Calculated properties

Formula & Symmetry & System & Functional & Hole density-of-states effective mass (HSE06) [m0] \\
\hline
CdAlSbS & Pca21, #29 & carriers: holes & HSE06 with spin-orbit coupling where it matters, at 300 K & 1.13 \\